crystal; case; method; remark; result
amorphous phase of InGaZnO4 (270 K/ps quench); O atom (bonded to 3 In and 1 Ga at 1.82 to 2.56 Å), melt-quench model no. 3, without defects; r²SCAN with semicore states; "such values missed their lab check; a learned potential made the glass"; ¹⁷O quadrupolar coupling constant C_Q -4.65 MHz
amorphous indium zinc oxide with an atomic In:Zn ratio of 2:1; "O atom (neighbours In at 2.13 Å (which has 6 O), In at 2.18 Å (3 O), In at 2.22 Å (5 O), In at 2.32 Å (5 O); 2.04 Å from the defect) at an O vacancy holding one H (charge -1; as H on metal; the missing O was bonded to 3 In and 1 Zn; nearest metals In at 1.8 Å, In at 2.0 Å, Zn at 2.1 Å, In at 3.2 Å and In at 3.4 Å)"; HSE06 on r²SCAN geometries; "such values missed their lab check; a learned potential made the glass; it may ionize in a larger cell; metals trap two of the electrons, and in HSE06 such forms are almost never as stable as charge +1; includes a lasting rearrangement of the glass"; "¹⁷O quadrupolar coupling constant C_Q -3.15 MHz; asymmetry η_Q of the quadrupole coupling tensor 0.32"
amorphous InGaZnO_x (In/Ga/Zn molar ratio 1/1/2); O atom (bonded to 2 In and 2 Zn at 2.02 to 2.29 Å), melt-quench model no. 3, without defects; LAK on r²SCAN geometries; "such values missed their lab check; a learned potential made the glass"; ¹⁷O quadrupolar coupling constant C_Q 2.71 MHz
amorphous In-Ga-Zn oxide (In:Ga:Zn = 1:4:1); O atom (bonded to 1 In and 2 Ga at 1.90 to 2.14 Å), defect-free, quenched sample 2; DFT (r2SCAN); "such values missed their lab check; a learned potential made the glass"; "¹⁷O quadrupolar coupling constant C_Q 3.48 MHz; asymmetry η_Q of the quadrupole coupling tensor 0.60"
amorphous InGaZnO_x (In/Ga/Zn molar ratio 4/2/3); "O atom (bonded to 2 In, 1 Ga and 1 Zn; 2.93 Å from the defect) at an O vacancy holding two H (charge 0; as two H on metals; the missing O was bonded to 3 In; nearest metals In at 1.9 Å, In at 2.2 Å, In at 2.3 Å, Zn at 2.9 Å and Zn at 3.2 Å)"; DFT (r2SCAN); "such values missed their lab check; a learned potential made the glass"; "¹⁷O quadrupolar coupling constant C_Q 2.54 MHz; asymmetry η_Q of the quadrupole coupling tensor 0.76"
amorphous In-Ga oxide (In:Ga = 1:5); O atom (bonded to 1 In and 2 Ga at 1.85 to 2.06 Å), defect-free, quenched sample 1; r²SCAN with semicore states; "such values missed their lab check; a learned potential made the glass"; ¹⁷O quadrupolar coupling constant C_Q 5.16 MHz
amorphous InGaZnO_x (In/Ga/Zn molar ratio 1/3/2); "O atom (bonded to 2 In and 2 Zn; 3.68 Å from the defect) at interstitial H (charge +1; as a hydroxyl; nearest metals Ga at 2.5 Å, Zn at 2.6 Å, Zn at 2.6 Å, Zn at 2.7 Å and Zn at 2.7 Å)"; LAK on r²SCAN geometries; "such values missed their lab check; a learned potential made the glass"; ¹⁷O quadrupolar coupling constant C_Q 2.41 MHz
amorphous InGaZnO_x (In/Ga/Zn molar ratio 2/3/1); "O atom (bonded to 3 In; 3.72 Å from the defect) at interstitial H (charge -1; as a hydroxyl; nearest metals Zn at 2.4 Å, In at 2.5 Å, In at 2.5 Å, In at 2.6 Å and In at 2.9 Å)"; DFT (r2SCAN); "such values missed their lab check; a learned potential made the glass; metals trap two of the electrons, and in HSE06 such forms are almost never as stable as charge +1; includes a lasting rearrangement of the glass"; "¹⁷O quadrupolar coupling constant C_Q 6.37 MHz; asymmetry η_Q of the quadrupole coupling tensor 0.40"
amorphous InGaZnO_x (In/Ga/Zn molar ratio 5/1/3); "O atom (neighbours Zn at 1.89 Å (which has 3 O), In at 2.18 Å (5 O), In at 2.27 Å (5 O), In at 2.27 Å (5 O); 2.61 Å from the defect) at an O vacancy (charge +2; the missing O was bonded to 2 In and 2 Zn; nearest metals Zn at 2.3 Å, In at 2.6 Å, Zn at 2.8 Å, In at 2.8 Å and Ga at 3.1 Å)"; HSE06 on r²SCAN geometries; "such values missed their lab check; a learned potential made the glass; includes a lasting rearrangement of the glass"; "¹⁷O quadrupolar coupling constant C_Q -2.05 MHz; asymmetry η_Q of the quadrupole coupling tensor 0.87"
amorphous InGaZnO_x (In/Ga/Zn molar ratio 10/1/1); "O atom (bonded to 3 In; 3.32 Å from the defect) at an O vacancy holding one H (charge -1; as H on metal; the missing O was bonded to 4 In; nearest metals In at 1.7 Å, In at 1.9 Å, In at 2.2 Å, In at 3.1 Å and In at 3.7 Å)"; HSE06 on r²SCAN geometries; "such values missed their lab check; a learned potential made the glass; it may ionize in a larger cell; metals trap two of the electrons, and in HSE06 such forms are almost never as stable as charge +1"; ¹⁷O quadrupolar coupling constant C_Q 5.32 MHz
amorphous InGaZnO_x (In/Ga/Zn molar ratio 3/1/1); "O atom (bonded to 2 In and 1 Ga; 3.07 Å from the defect) at an O vacancy holding two H (charge +2; as one H on metal and a hydroxyl; the missing O was bonded to 2 In and 2 Zn; nearest metals In at 2.0 Å, Zn at 2.2 Å, In at 2.4 Å, Zn at 2.7 Å and Zn at 3.1 Å)"; LAK on r²SCAN geometries; "such values missed their lab check; a learned potential made the glass"; ¹⁷O quadrupolar coupling constant C_Q 3.62 MHz
amorphous indium gallium oxide with an atomic In:Ga ratio of 3:1; "O atom (bonded to 3 In and 1 Ga; 3.29 Å from the defect) at interstitial H (charge -1; as a hydroxyl; nearest metals In at 2.6 Å, In at 2.7 Å, In at 2.8 Å, In at 2.9 Å and In at 3.1 Å)"; HSE06 on r²SCAN geometries; "such values missed their lab check; a learned potential made the glass; it may ionize in a larger cell; metals trap two of the electrons, and in HSE06 such forms are almost never as stable as charge +1"; ¹⁷O quadrupolar coupling constant C_Q 1.80 MHz
amorphous Ga-Zn oxide (Ga:Zn = 2:1); "O atom (bonded to 3 Ga; 2.83 Å from the defect) at interstitial H (charge +1; as a hydroxyl; nearest metals Ga at 2.4 Å, Zn at 2.5 Å, Ga at 2.7 Å, Ga at 2.8 Å and Zn at 2.8 Å)"; DFT (r2SCAN); "such values missed their lab check; a learned potential made the glass"; "¹⁷O quadrupolar coupling constant C_Q 4.51 MHz; asymmetry η_Q of the quadrupole coupling tensor 0.34"
amorphous InGaZnO_x (In/Ga/Zn molar ratio 5/1/6); O atom (bonded to 2 In and 2 Zn at 1.97 to 2.41 Å), melt-quench model no. 4, without defects; DFT (r2SCAN); "such values missed their lab check; a learned potential made the glass"; "¹⁷O quadrupolar coupling constant C_Q 3.31 MHz; asymmetry η_Q of the quadrupole coupling tensor 0.55"
amorphous indium gallium oxide with an atomic In:Ga ratio of 1:2; "O atom (neighbours Ga at 1.83 Å (which has 4 O), Ga at 1.89 Å (4 O), Ga at 1.97 Å (5 O); 2.29 Å from the defect) at an O vacancy holding one H (charge +1; as H on metal; the missing O was bonded to 4 Ga; nearest metals Ga at 1.8 Å, Ga at 2.0 Å, Ga at 2.2 Å, Ga at 2.2 Å and Ga at 3.3 Å)"; HSE06 on r²SCAN geometries; "such values missed their lab check; a learned potential made the glass"; "¹⁷O quadrupolar coupling constant C_Q 5.59 MHz; asymmetry η_Q of the quadrupole coupling tensor 0.24"
amorphous InGaZnO_x (In/Ga/Zn molar ratio 2/2/1); O atom (bonded to 1 In, 1 Ga and 1 Zn at 1.86 to 2.09 Å), melt-quench model no. 2, without defects; r²SCAN with semicore states; "such values missed their lab check; a learned potential made the glass; the sign means little, as η is near 1"; ¹⁷O quadrupolar coupling constant C_Q -3.48 MHz